| compound | space group | system | functional | remark | formation energy [eV per atom] |
|---|---|---|---|---|---|
| BaO₆SnSrTi | P4mm | periodic 1/1 multilayer | LDA | - | -3.08 |
| ordered In₀.₅Ga₀.₅P₀.₅As₀.₅ | P3m1 | - | PET-MAD-S 1.6 (machine-learned potential) | - | -0.38 |
| half-Heusler BiGdPt | - | - | PET-OMat-S (machine-learned potential) | - | -0.99 |
| ordered WSe₀.₂₅Te₁.₇₅ | Pm | - | rev-vdW-DF2 | - | -0.11 |
| NiPtSe₂ | - | ultrathin sheet | optB88-vdW | doubtful: it includes the strain energy of another functional's geometry | -0.01 |
| MoSTe | - | sheet | MACE-MPA-0+D3(BJ) (machine-learned potential) | - | -0.46 |
| ordered In₀.₅Ga₀.₅Sb | P3m1 | periodic 3/3 multilayer | PBEsol+D3(BJ) | doubtful: it includes the strain energy of another functional's geometry | 0.00 |
| ThNBr | P4/nmm | - | PET-MAD-S 1.6 (machine-learned potential) | - | -2.31 |
| CoNiTa₄ | P4/nmm | periodic 2/2 multilayer | PBEsol | - | 0.31 |
| AgBiCs₂ | Cmcm | - | PBE+D3 | doubtful: it includes the strain energy of another functional's geometry | -0.31 |
| ordered Ta₀.₅Nb₀.₅N | P6̄m2 | - | AM05 | - | -1.50 |
| AgAlCu₃Ni₂Sn | Pmm2 | periodic 2/2 multilayer | PBEsol | - | -0.11 |
| Mn₃PbSnV₃ | P6̄m2 | periodic 1/1 multilayer | PBE | doubtful: it includes the strain energy of another functional's geometry | 0.16 |
| ZrSnSe2S2 | P2/m | 2 + 2 superlattice | PBE+D3(BJ) | - | -0.91 |
| Ag₃Au₃InSn | P6̄m2 | periodic 1/1 multilayer | r2SCAN | - | -0.06 |
| Nb₂Re₄TaTi | P2₁/m | periodic 2/2 multilayer | r2SCAN | - | -0.27 |